{"compound": "Tl₂SeS", "space_group": "Fmmm, #69", "method": "HSE06", "calculated minimum direct energy gap [eV]": 1.27, "calculated band-gap energy (incl. SOC) [eV]": 0.66}
{"compound": "antiperovskite PbCa₃O", "method": "r2SCAN", "bulk elastic modulus [GPa]": 58}